crystal; space group; functional; result
MnCa2S3; Pnma; r2SCAN shifted to the HSE06 gap; "a-axis refractive index at 589 nm 2.39; index of refraction along b at a wavelength of 589 nm 2.39; refractive index for 589 nm light polarised parallel to the c-axis 2.37"
Sn5MgCa; Cmmm; r2SCAN meta-GGA; "ħω_p 5.78 eV; r.m.s. Fermi speed 9.07 ×10⁵ m/s; product of resistivity and mean free path 14.3 ×10⁻¹⁶ Ω m²; minimum plasma energy ħω_p 4.74 eV; plasma frequency along the direction where it is highest 6.43 eV; resistivity–mean free path product along the best axis 11.5 ×10⁻¹⁶ Ω m²"
Tl2MgMnO6; R3; r2SCAN meta-GGA; "ab-plane hole mass 4.3 m_e; hole effective mass along the c axis 6.3 m_e"
Al2Ga; Pnma; r2SCAN meta-GGA; "spectral position of the reflectivity minimum 740 nm; reflectance R(λ_dip) 88 %"
Rh4PdPt5; P4/mmm; r2SCAN + spin-orbit coupling; "MAE density 3.48 MJ/m³; magnetocrystalline energy 0.64 meV per magnetic atom; net spin magnetization 0.07 T"
Sn2Zr3Sc; P-4m2; r2SCAN meta-GGA; "Sc 3d projected DOS at the Fermi level (states/eV per Sc atom) 0.41; Zr 4d projected DOS at the Fermi level (states/eV per Zr atom) 0.75; Sn 5s projected DOS at the Fermi level (states/eV per Sn atom) 0.004; Sn 5p projected DOS at the Fermi level (states/eV per Sn atom) 0.096"
AlMoSi; Fdd2; r2SCAN meta-GGA; "Al quadrupolar coupling magnitude 8.01 MHz; highest ν_NQR(Al) 2.40 MHz; principal component of the electric field gradient at the silicon site -2.46 ×10²¹ V/m²; quadrupole asymmetry parameter for silicon 0.38"
OsTl2Cl2F4; C2/m; HSE06 hybrid DFT; calculated bandgap 1.88 eV
SrBa5; Cm; r2SCAN meta-GGA; worst-axis ρ_0λ 161 ×10⁻¹⁶ Ω m²
Pd2Au3Bi2; P-1; r2SCAN meta-GGA; "single-crystal elastic constant C44 21.2 GPa; single-crystal elastic constant C55 37.4 GPa; single-crystal elastic constant C66 14.1 GPa; single-crystal elastic constant C14 13.5 GPa; single-crystal elastic constant C15 0.3 GPa; single-crystal elastic constant C16 -8.7 GPa"
GaZnRhCo; F-43m; r2SCAN meta-GGA; formation energy -0.37 eV per atom
WV12Si3; Pmmm; r2SCAN meta-GGA; "reflectance at 450 nm 59 %; reflectance at 550 nm 59 %; reflectance at 633 nm 62 %; reflectance at 650 nm 62 %"